First-principles data

| formula | symmetry | system | functional | remark | HSE06 hybrid-functional diffusion barrier of bromine vacancies along the easiest route [eV] |
|---|---|---|---|---|---|
| AgPbBr3 | Cmcm | ion: Br, by: vacancy, directions: 1 | a search for hops corrected in HSE06 (with a learned potential, which alone relaxed some or all structures) | - | 0.439 |
| RbPbBr3 (rubidium lead bromide) | Pnma, no. 62 | ion: Br, by: vacancy, directions: 1 | a search for hops corrected in HSE06 (with a learned potential, which alone relaxed some or all structures) | here with no correction for the supercell's size | 0.058 |